At the GGA-PBEsol level, C2SiTi2V2 (No. 12) (remark: doubtful: the cell and its end members may not have kept one structure) shows a ΔE_mix vs. C2/m Ti2V2C3 and C2/m Ti2V2Si3 of 176.4 meV atom⁻¹.